Calculated properties

| crystal | system | method | remark | Ni-Cl bond length within the adsorbate [Å] |
|---|---|---|---|---|
| Ni(tmeda)(C2H4)Cl adsorbed on Al-terminated NiAl(100) | tmeda: tetramethylethylenediamine | rev-vdW-DF2 | a bond is so stretched that an adsorbate may be little more than its pieces; some starts fell apart, so it may be short-lived | 2.40 |